Q: What does HISS give for interstitial C near the interface of SiO2 on 4H-SiC(1-100) (0.6 Å into the amorphous SiO2 from interface 2, bonded to 1 O + 1 Si at charge +2, bonded to 3 Si at charge -2, Fermi level at the VBM of 4H-SiC, against graphite) (remark: one site in one model; includes a wider rearrangement of the stack; its rebonding leaves an atom further out short of a bond; the defect moves or rebonds away from this site; not checked against measurements)?
A: The formation energy (charge -2) is 11.67 eV.

Task: estimate the hybrid DFT (HSE06) result for interstitial H near the interface of HfO2/SiO2 on Si(001) (2.8 Å into the amorphous SiO2 from interface 3, the second interface of SiO2 with HfO2, bonded to 1 O at charge +1, bonded to 1 Si at charge -1, Fermi level at the VBM of Si, against H2 molecules) (remark: one site in one model; includes a wider rearrangement of the stack; its rebonding leaves an atom further out short of a bond; not checked against measurements).
Answer: formation energy (charge -1) 1.24 eV

Task: estimate the HISS result for the As_Ga defect near the Al2O3/In0.5Ga0.5As(001) interface with cation termination (9.3 Å into the In0.5Ga0.5As from interface 2, the lower cation-terminated (001) face of In0.5Ga0.5As against Al2O3, at a site bonded to 4 As, Fermi level at the VBM of In0.5Ga0.5As, against grey As and α-Ga) (remark: one site in one model; a hybrid's energy for a metal is a doubtful reference; not checked against measurements).
Answer: formation energy (charge +2) 1.60 eV, formation energy (charge +1) 1.88 eV and formation energy (charge 0) 2.50 eV

Q: What does r2SCAN+rVV10//rev-vdW-DF2 give for NH2NH adsorbed on I-precovered Mo(110) with 5.3 I atoms per nm² (in-plane cell area 1.12 nm²) (remark: the same calculation in rev-vdW-DF2 missed its lab check on clean surfaces)?
A: The formation energy (against NH3(g) and H2(g)) is 0.23 eV and the change in adsorption energy from the clean surface (positive if weaker) is 0.58 eV.

Task: estimate the r2SCAN+rVV10//rev-vdW-DF2 result for SiH2CH3 on Ni/Si-terminated NiSi(111) with 5.2 preadsorbed CH3 per nm² (in-plane cell area 1.16 nm²) (remark: the same calculation in rev-vdW-DF2 missed its lab check on clean surfaces).
Answer: formation energy (against CH4(g), SiH4(g) and H2(g)) -0.28 eV and change in adsorption energy from the clean surface (positive if weaker) 0.52 eV

Task: estimate the rev-vdW-DF2 result for CCHCHC adsorbed on O-precovered Rh(211) with 5.6 O atoms per nm² (in-plane cell area 1.07 nm²) (remark: this method missed its lab check on clean surfaces; the layer rearranges into a higher form than its reference, and a lower one may exist; the search may have missed a lower arrangement of the layer).
Answer: formation energy (against CH4(g) and H2(g)) 4.41 eV and change in adsorption energy from the clean surface (positive if weaker) 0.72 eV

Task: estimate the r2SCAN+rVV10//rev-vdW-DF2 result for CH3C(CH)(CH2)NH2 adsorbed on the Pt(111) surface (remark: the same calculation in rev-vdW-DF2 missed its lab check).
Answer: formation energy (against CH4(g), NH3(g) and H2(g)) 2.78 eV

Task: estimate the DFT (r2SCAN) result for interstitial O near the interface of SiO2 on Si0.75Ge0.25(001) strained to Si (7.0 Å into the Si0.75Ge0.25 from interface 2, bonded to 2 Si at charge 0, Fermi level at the VBM of Si0.75Ge0.25, against O2 molecules) (remark: one site in one model; not converged with the cell's size; not checked against measurements).
Answer: formation energy (charge 0) -2.91 eV

Task: estimate the r2SCAN+rVV10//rev-vdW-DF2 result for atomic H adsorbed on Al-terminated γ-TiAl(110) precovered with 7.3 I per nm² (1.37 nm² cell) (remark: the same calculation in rev-vdW-DF2 missed its lab check on clean surfaces; the surface itself rearranges; the layer rearranges into a lower form than its reference; an adsorbed state may be short-lived; the search may have missed a lower arrangement of the layer; may include a further rebuilding of the surface; the slab's lower magnetic state isn't used).
Answer: formation energy (against H2(g)) -1.09 eV and change in adsorption energy from the clean surface (positive if weaker) -0.46 eV

Q: What does rev-vdW-DF2 give for SiH3SiH2 adsorbed on the Ru/Si-terminated (110) facet of RuSi with CsCl-type structure at an Cl precoverage of 7.2 per nm² (in-plane cell area 0.97 nm²) (remark: this method missed its lab check on clean surfaces; the surface itself rearranges; an adsorbate has partly split)?
A: The formation energy (against SiH4(g) and H2(g)) is -1.23 eV.

Task: estimate the DFT (r2SCAN) result for N_O defect near the interface between amorphous Al2O3 and the amorphous In3GaZn2O8 beneath it (2.4 Å into the amorphous In3GaZn2O8 from interface 1, at a site bonded to 2 Ga + 1 Zn, Fermi level at the VBM of amorphous In3GaZn2O8, against N2 molecules and O2 molecules) (remark: one site in one model; includes a wider rearrangement of the stack; not converged with the cell's size; not checked against measurements).
Answer: formation energy (charge +3) 1.75 eV and formation energy (charge +1) 4.13 eV

Q: What does hybrid DFT (HSE06) give for O interstitial near the amorphous Al2O3/amorphous InGaZn4O7 interface (5.4 Å from interface 2 in a-Al2O3, bonded to 1 O for q = +2 and to 4 Al for q = -2, E_F at the VBM of a-InGaZn4O7, relative to O2 molecules) (remark: one site in one model; its depth differs with its charge; not checked against measurements)?
A: The formation energy (charge +1) is -0.01 eV.

Task: estimate the DFT (r2SCAN) result for interstitial fluorine in low-density amorphous InGaZnO4 (4.75 g/cm³) (site where it relaxes to a fluoride ion in the -1 charge state, F coordinated to Zn (1.93 Å) and In (2.25 Å), Fermi level at the CBM, relative to ½F2) (remark: a learned potential made the glass; not checked against measurements; one site in one model).
Answer: formation energy (charge -1) -3.68 eV

Q: What does r2SCAN+rVV10//rev-vdW-DF2 give for SiH3SiH2SiH2/PF3-covered δ-Ni2Si(100) (b < a < c, Ni-terminated, 2.9 PF3/nm²) (in-plane cell area 1.05 nm²) (remark: the same calculation in rev-vdW-DF2 missed its lab check on clean surfaces; the layer rearranges into a higher form than its reference, and a lower one may exist; an adsorbate has partly split)?
A: The formation energy (against SiH4(g) and H2(g)) is -3.19 eV and the change in adsorption energy from the clean surface (positive if weaker) is 0.97 eV.

Q: What does hybrid DFT (HSE06) give for an H interstitial near where HfO2 meets the (110) face of GaAs (0.0 Å into the GaAs from interface 2, the lower (110) face of GaAs against HfO2, bonded to 1 H at charge +1, bonded to 1 Hf at charge -1, Fermi level at the VBM of GaAs, against H2 molecules) (remark: one site in one model; the defect moves or rebonds away from this site; not checked against measurements)?
A: The formation energy (charge +1) is -0.14 eV and the formation energy (charge 0) is 1.12 eV.

Q: What does PBEsol on r2SCAN geometries give for V_Al (q = 0) in Ru2Al3 intermetallic in I4/mmm (Δμ_i ≤ 0 and vacancy E_f ≥ 0 as the only bounds on the rich limits, no limits from other compounds) (remark: not checked against measurements)?
A: The formation energy (Ru-rich) is 2.03 eV and the formation energy (Al-rich) is 3.15 eV.

Task: estimate the HISS result for vacant O site near the boundary between non-crystalline La2O3 and non-crystalline HfO2 (site in the amorphous HfO2 film, 5.4 Å off interface 1, CN = 3 (Hf), electron chemical potential at the a-La2O3 VBM, with respect to O2 molecules) (remark: one site in one model; not checked against measurements).
Answer: formation energy (charge 0) 6.34 eV and formation energy (charge -2) 15.62 eV

Q: What does r2SCAN+rVV10//rev-vdW-DF2 give for Hf(CpH)Cl adsorbed on Hf/N-terminated HfN(100) (remark: the same calculation in rev-vdW-DF2 missed its lab check)?
A: The formation energy (against Hf(s), CH4(g), HCl(g) and H2(g)) is 2.58 eV.

Q: What does RPBE//rev-vdW-DF2 give for Al(CH3)2 adsorbed on Al-terminated RuAl(100) precovered with 1.9 chd per nm² (1.61 nm² cell, chd: 1,3-cyclohexadiene) (remark: the same calculation in rev-vdW-DF2 missed its lab check on clean surfaces; the program warned about an electronic state)?
A: The formation energy (against Al(s), CH4(g) and H2(g)) is 1.61 eV.

Task: estimate the rev-vdW-DF2 result for Ni(tmeda)(CH3)Cl adsorbed on Al-terminated NiAl(100) (tmeda: tetramethylethylenediamine) (remark: this method missed its lab check; a bond is so stretched that an adsorbate may be little more than its pieces).
Answer: formation energy (against Ni(s), CH4(g), NH3(g), HCl(g) and H2(g)) 2.72 eV

Q: What does r2SCAN+rVV10//rev-vdW-DF2 give for atomic H adsorbed on Si-terminated Mo3Si(110) precovered with 8.9 C per nm² (1.35 nm² cell) (remark: the same calculation in rev-vdW-DF2 missed its lab check on clean surfaces; the surface itself rearranges; may include a further rebuilding of the surface)?
A: The formation energy (against H2(g)) is -0.64 eV and the change in adsorption energy from the clean surface (positive if weaker) is -0.49 eV.

Q: What does hybrid DFT (HSE06) give for interstitial H near the interface of amorphous ZrO2 on amorphous Al2O3 (0.3 Å into the amorphous Al2O3 from interface 2, bonded to 1 O at charge +1, bonded to 2 Zr at charge -1, Fermi level at the VBM of amorphous ZrO2, against H2 molecules) (remark: one site in one model; not checked against measurements)?
A: The formation energy (charge +1) is -2.97 eV and the formation energy (charge -1) is 4.16 eV.

Task: estimate the optB88-vdW//rev-vdW-DF2 result for an adsorbed H atom on the Al-terminated Al3Ti(110) surface precovered with 11.4 C atoms/nm² (in-plane cell area 1.4 nm²) (remark: the same calculation in rev-vdW-DF2 missed its lab check on clean surfaces; the surface itself rearranges; may include a further rebuilding of the surface).
Answer: formation energy (against H2(g)) -0.67 eV and change in adsorption energy from the clean surface (positive if weaker) -0.53 eV

Task: estimate the HISS result for an O vacancy near the interface of orthorhombic HfO2(100) on amorphous Al2O3 (2.8 Å into the orthorhombic HfO2 from interface 2, at a site bonded to 4 Hf, Fermi level at the VBM of orthorhombic HfO2, against O2 molecules) (remark: one site in one model; not checked against measurements).
Answer: formation energy (charge +1) 2.24 eV, formation energy (charge 0) 6.62 eV, formation energy (charge -1) 12.72 eV and formation energy (charge -2) 19.10 eV